{"compound": "missing N atom near the SiO2-on-Si3N4 interface", "system": "layer: amorphous Si3N4, distance from interface 2: 2.4 Å, bonded atoms: 3 Si", "method": "HSE06 hybrid DFT", "remark": "one site in one model; this method missed its lab check", "+1/0 trap level above the valence band edge of amorphous Si3N4 [eV]": 2.31, "E_CBM(a-Si3N4) − ε(+1/0) [eV]": 2.13, "+1/0 trap level above the valence band edge of amorphous SiO2 [eV]": 4.64, "E_CBM(a-SiO2) − ε(+1/0) [eV]": 2.83, "0/-1 trap level above the valence band edge of amorphous Si3N4 [eV]": 2.71, "E_CBM(a-Si3N4) − ε(0/-1) [eV]": 1.73}
{"compound": "reaction Co(PF3)* → Co* + PF3* on Co/Si-terminated CoSi(100) precovered with 15.4 Si per nm²", "system": "lateral cell area: 1.17 nm²", "method": "harmonic transition-state theory on optB88-vdW//rev-vdW-DF2", "remark": "the same calculation in rev-vdW-DF2 missed its lab check on clean surfaces' barriers; the surface itself rearranges; the layer rearranges into a higher form than its reference, and a lower one may exist; the barrier may be too high, as the path starts above the reactants' lowest state", "log10 kf(200 °C) in s⁻¹": 3.3, "log10 kf(300 °C) in s⁻¹": 5.1, "log10 kf(400 °C) in s⁻¹": 6.3, "log10(k_rev/s⁻¹) at 300 °C, per site at unit coverages": 10.7}